Simulation summary

PBE+D3(BJ) run on Mo4S5Se3 in P3m1, -2.4% biaxial strain in the (0001) plane finished: calculated E_gap = 0.39 eV
rSCAN run on Ag2I3 in R-3c, No. 167, at 3 GPa finished: DOS within ~0.2 eV of E_F = 0.952 states/eV per atom
PW91 run on VTe2, sheet (remark: doubtful) finished: DOS within ~0.2 eV of E_F = 0.662 states/eV per atom, spin polarization P close to the Fermi level = -17.07 %
DFT-PBE run on SnGeSi2O8 in Cmm2, No. 35, -2% biaxial strain in the (001) plane finished: volume per atom = 9.3 Å³/atom